DFT results

orthorhombic La2Fe3Ge5 (Ibam) / PBE / formation energy per atom -0.46 eV atom⁻¹
tetragonal Ag2HgSiTe4 (I-42m) / MACE-MPA-0+D3(BJ) (machine-learned potential) (remark: without LO-TO splitting) / top zone-centre optical mode 318 cm⁻¹
CdS (F-43m), on the lattice of CdSe / SevenNet-l3i5 (machine-learned potential) / B0 27 GPa; vs experiment: unstrained CdS (greenockite, P63mc): bulk modulus = 62.7 GPa (single crystal, 298 K, adiabatic)
NbMn2Al (Fm-3m), +0.5% biaxial strain in the (001) plane / SevenNet-0 (machine-learned potential) / cell volume per atom 13.6 Å³/atom
orthorhombic NiNb2S5 (Cmcm), -1.5% (010) biaxial strain / PBE+D3(BJ) / cell volume per atom 18.3 Å³/atom
IrNiSi2 (Pmm2) / WC / DOS within ~0.2 eV of EF 0.286 states/eV per atom / ⟨vF⟩ 5.427 10⁵ m/s
Cd2SbI, 2D sheet / PBE / nearest-neighbor distance averaged over all atoms 2.854 Å / vertical height h between the lowest and highest atoms 4.194 Å / a-axis lattice constant 4.812 Å / average distance from the Sb site to its 4 nearest neighbors 2.773 Å
monoclinic GaAl6P7 (Cm), -3% (010) biaxial strain / MACE-MPA-0+D3(BJ) (machine-learned potential) / E(ε) − E(0) 20.92 meV/atom / half-trace of the in-plane stress tensor (compression negative) -5.537 GPa
hexagonal ZrCo3B2 (P6/mmm) / LDA / DOS within ~0.2 eV of EF 0.523 states/eV per atom
orthorhombic TiZr2MoB8 (Pmmm) / PBEsol / density 6.178 g/cm³ / nearest-neighbor distance averaged over all atoms 2.002 Å / a-axis lattice constant 3.099 Å / unit cell dimension b 5.368 Å / c-axis length 6.669 Å / average distance from the Ti site to its 12 nearest neighbors 2.377 Å
trigonal Hf2ZrSSe5 (P3m1), +1% (0001) biaxial strain / PBE+D3(BJ) / a-axis lattice constant 3.743 Å / c-axis length 17.96 Å / density 6.668 g/cm³ / nearest-neighbor distance averaged over all atoms 2.651 Å / d_min(Se–first shell) 2.672 Å / largest Se–ligand distance in the first coordination shell 2.704 Å
monoclinic In5GaP6 (Pm) / LDA / cell volume per atom 23.9 Å³/atom
trigonal Si4C3Ge (P3m1) / GFN1-xTB (tight binding) / cell volume per atom 14.3 Å³/atom
hexagonal rubidium nickel chloride (P63/mmc), ε_[0001] = -1%, uniaxial / PBE+U / calculated band-gap energy 2.87 eV
cubic Ca2AuAs (Fm-3m) / CHGNet 0.3.0 (machine-learned potential) / lowest optical phonon frequency at Γ (imaginary shown as negative) 37.38 cm⁻¹
tetragonal Ge2SnTiO6 (P4/mmm) / SevenNet-l3i5 (machine-learned potential) / lowest optical phonon frequency at Γ (imaginary shown as negative) -292.3 cm⁻¹